With r2SCAN with spin–orbit coupling, we obtain for CrCo2Pt9 in P4/mmm, #123 an anisotropy constant K of -0.33 MJ/m³ and a magneto-crystalline anisotropy energy E_MCA of -0.12 meV per magnetic atom. With r2SCAN with spin–orbit coupling, we obtain for Mn2Ni9Bi in P4/mmm, #123 a mL(Mn) with spins along the c direction of 0.011 Bohr magnetons and an orbital moment μL of Mn for spins parallel to the a axis of 0.016 Bohr magnetons. Calculations on Ni4FeS4 in I-42m with DFT (r2SCAN) yield a mean spins by Hirshfeld partitioning (Fe) of 2.54 μB. Calculations on cubic GaN(111)A on a WS2(0001) substrate with r2SCAN+rVV10 with HSE06 band edges yield a hole barrier from the film into the substrate of -0.28 eV and an electron barrier from the substrate into the film of 1.23 eV. Calculations on holes in Y3MgAlS7 in P63 with HSE06 with spin–orbit coupling yield a thermopower S with 1e+21 carriers/cm³ at room temperature of 45 uV/K. Calculations on Co3MnTe4 in P-43m, #215 with r2SCAN with spin–orbit coupling yield a m_orb(Mn) for M ∥ [110] of 0.048 Bohr magnetons, a m_orb(Te) for M ∥ [110] of 0.008 Bohr magnetons, a m_orb(Mn) for M ∥ [1 −1 0] of 0.049 Bohr magnetons and a m_orb(Te) for M ∥ [1 −1 0] of 0.007 Bohr magnetons. With HSE06 with spin–orbit coupling, we obtain for positive charge carriers (holes) in Lu2Hf2O7 in C2/m, #12 a thermopower S with 1e+18 carriers/cm³ at room temperature of 616 uV/K, a thermopower S with 1e+19 carriers/cm³ at room temperature of 420 uV/K, a thermopower S with 1e+20 carriers/cm³ at room temperature of 234 uV/K and a thermopower S with 1e+21 carriers/cm³ at room temperature of 114 uV/K. With r2SCAN+rVV10 and r2SCAN, we obtain for C6H12Cl2GeSe2 in Cmc2_1, #36 an electron polaron effective mass of 3.7 mₑ. With DFT (r2SCAN), we obtain for Hf2PtCu in P21/m a principal component of the electric field gradient at the platinum site of 26.4 ×10²¹ V/m² and a η of the EFG at Pt of 0.06. With DFT (r2SCAN), we obtain for the 193Ir Mössbauer effect in SrNi2Ir in R3m, #160 a ΔEQ(Ir) of 2.67 mm/s, a principal component of the electric field gradient at the iridium site of 17.3 ×10²¹ V/m² and a η of the EFG at Ir of 0.00. Calculations on Mg2Ir5AlSi2 in P4/mbm, #127 with DFT (r2SCAN) yield a η of the EFG at Si of 0.57. With hybrid DFT (HSE06), we obtain for a substitutional magnesium impurity at the copper site in wurtzite-stannite Cu2ZnSiS4 a transition level (1+/1-) above Ev of 2.51 eV and a transition level (1+/1-) below Ec of 0.16 eV. With DFT (r2SCAN), we obtain for Ni3Au2In2 in R-3m, #166 a principal component of the electric field gradient at the gold site of -9.54 ×10²¹ V/m², a η of the EFG at Au of 0.00, an Au NQCC (absolute value) of 126 MHz and a highest-frequency Au NQR line of 63.1 MHz. Calculations on AgAsSe2 in R-3m, #166 (with r2SCAN cell and atomic positions) with G0W0 from r2SCAN, plus r2SCAN's shift by spin-orbit coupling yield a calculated band gap Eg of 0.4 eV. In experiments on AgAsSe2 (rocksalt (B1), Fm-3m), the band gap is 0.9 eV. Calculations on the 193Ir Mössbauer effect in RhIr2Zn3Ga3 in P-62m, #189 with DFT (r2SCAN) yield a ΔEQ(Ir) of -1.31 mm/s, a principal component of the electric field gradient at the iridium site of -8.51 ×10²¹ V/m² and a η of the EFG at Ir of 0.00. With r2SCAN+rVV10, we obtain for Rb2ScNpS4 in P2/m, #10 a volume of 26 Å³ per atom. With HSE06 with spin–orbit coupling, we obtain for mobile electrons in Bi2Se3 in P2_1/m, #11 a thermopower S with 1e+21 carriers/cm³ at room temperature of -7 uV/K. With DFT (r2SCAN), we obtain for the 197Au Mössbauer effect in PdCu2Au3In3 in P-62m, #189 a ΔEQ(Au) of -0.17 mm/s. Calculations on TaV5Ir2 in P-4m2, #115 with DFT (r2SCAN) yield a principal component of the electric field gradient at the iridium site of -3.41 ×10²¹ V/m² and a η of the EFG at Ir of 0.10. With DFT (r2SCAN), we obtain for BaCa(CO3)2 in P21/m (at 300 K) a κL along a of 1.5 W/(m·K) and a lattice contribution to the b-axis thermal conductivity of 1.9 W/(m·K). Calculations on NiPd3 in I4/mmm, #139 with r2SCAN with spin–orbit coupling yield an anisotropy constant K of 0.46 MJ/m³, a magneto-crystalline anisotropy energy E_MCA of 0.16 meV per magnetic atom, a μ₀H_a of 2.8 T, a magnetic hardness parameter √(K/(μ₀M_s²)) of 1.88 and a theoretical limit of the magnetic energy product (BH)_max of 32 kJ/m³. With DFT (r2SCAN), we obtain for LaAuCd2 in Cmcm, #63 a η of the EFG at La of 0.08, a principal component of the electric field gradient at the gold site of 26.8 ×10²¹ V/m² and a η of the EFG at Au of 0.06. Calculations on FeRhPd6 in P4/mmm, #123 with r2SCAN with spin–orbit coupling yield a mL(Fe) with spins along the c direction of 0.055 Bohr magnetons, a mL(Rh) with spins along the c direction of 0.130 Bohr magnetons, an orbital moment μL of Fe for spins parallel to the a axis of 0.068 Bohr magnetons and an orbital moment μL of Rh for spins parallel to the a axis of 0.160 Bohr magnetons. With r2SCAN+rVV10, we obtain for a LaCuOS(001)/Hg3S2Cl2(100) stack a potential step due to the interface dipole of -0.56 eV. With r2SCAN with spin–orbit coupling, we obtain for Y3NbCo8 in R3m an anisotropy constant K of 0.079 MJ/m³, a magneto-crystalline anisotropy energy E_MCA of 0.011 meV per magnetic atom, a μ₀H_a of 0.41 T, a magnetic hardness parameter √(K/(μ₀M_s²)) of 0.64 and a theoretical limit of the magnetic energy product (BH)_max of 48 kJ/m³. With DFT (r2SCAN), we obtain for the 197Au Mössbauer effect in Ca3AuSn3 in C2/m, #12 a ΔEQ(Au) of 1.90 mm/s, a principal component of the electric field gradient at the gold site of 17.8 ×10²¹ V/m² and a η of the EFG at Au of 0.21. With DFT (r2SCAN), we obtain for Co2ZnGa2 in P4/mbm, #127 a Dsw of 786 meV Å² and an exchange stiffness constant Aex of 8.6 pJ/m. With r2SCAN+rVV10 with HSE06 band edges, we obtain for Nb on Mo's site in ZnMoTeO6 in P21212 (in the growth that favours it most) an E_form at the VBM (q = -1) of 3.25 eV. With r2SCAN+rVV10, we obtain for Ba2HgS3 in Pnma, #62 a principal component of the electric field gradient at the mercury site of -3.71 ×10²¹ V/m², a η of the EFG at Hg of 0.43, a Hg NQCC (absolute value) of 34.7 MHz and a highest-frequency Hg NQR line of 17.9 MHz. Calculations on SmVO3 in P2_1/c, #14 with r2SCAN+U yield a stiffness coefficient c11 of 346 GPa, a stiffness coefficient c12 of 121 GPa, a stiffness coefficient c13 of 130 GPa, a stiffness coefficient c22 of 293 GPa, a stiffness coefficient c23 of 165 GPa and a stiffness coefficient c33 of 288 GPa. With DFT (r2SCAN), we obtain for Ni2Pd6Cu in Fmmm, #69 a principal component of the electric field gradient at the nickel site of 3.16 ×10²¹ V/m², a η of the EFG at Ni of 0.24, a Ni NQCC (absolute value) of 12.4 MHz, a highest-frequency Ni NQR line of 6.24 MHz, a principal component of the electric field gradient at the copper site of 0.73 ×10²¹ V/m² and a η of the EFG at Cu of 0.65. Calculations on CrRhPt2 in P4/mmm, #123 with DFT (r2SCAN) yield a principal component of the electric field gradient at the platinum site of -4.50 ×10²¹ V/m² and a η of the EFG at Pt of 0.08.